Computed values

Formula & Space group & Method & DOS near E$_F$ (about ±0.2 eV) [states/eV per atom] \\
\hline
Sc$_4$Si$_2$N & #139 & GGA-PBEsol & 0.850 \\